DFT results

## silicon, Al(Si)-B(Si), charge -1, spin 1/2, about C3v symmetry, nucleus: Si with 3 Si at 2.34 to 2.37 Å and 1 Al at 2.46 Å, 3.99 Å from the atom with the most spin, mean of 3 alike
HSE06 results
remark: probably depends on the cell's size; the isotropic part lacks core polarization
²⁹Si A-tensor principal component of least magnitude: -0.38 MHz
²⁹Si hyperfine parameter A2 (principal values ordered by magnitude): -0.84 MHz
²⁹Si principal hyperfine coupling constant of largest magnitude: -8.19 MHz